Calculated properties

formula  symmetry  system  method  remark  result
Sc2S3  -  2D sheet  HSEsol  -  ionization energy 7.77 eV
NaAuI3  C2/m  -  HSE06 hybrid DFT  -  calculated band gap 1.27 eV
montroydite (HgO)  Pnma  Bi substituting for Hg, 25% Bi  HSE06+D3(BJ)  -  calculated gap between filled and empty levels 0.000 eV
ScRh3Si7  R-3c, no. 167  Ge(Si) defect (8-fold site), 1 in 28  r2SCAN meta-GGA  -  substitution energy 0.45 eV
Sr2AlGeAs(100) slab  P21/m, no. 11  14.6 Å film  DFT (PBEsol)  -  surface energy 0.36 J/m²
La2PoH4  R-3m, no. 166  neutral v(H) defect (10-fold site), 49-atom cell  r2SCAN meta-GGA  -  net spin moment of the cell 1 μB; largest spin moment on one atom 0.058 μB
α′-Ag3In  Pm-3m, no. 221  Ti(In) defect, 1 in 8  DFT (PBEsol)  -  density of states within about 0.4 eV of the Fermi level 0.349 states/eV per atom
Gd2CoAl4Ge2  I4/mmm  (001) surface, 9.7 Å film  DFT (PBEsol)  doubtful  spin polarisation near the Fermi level -6.39 %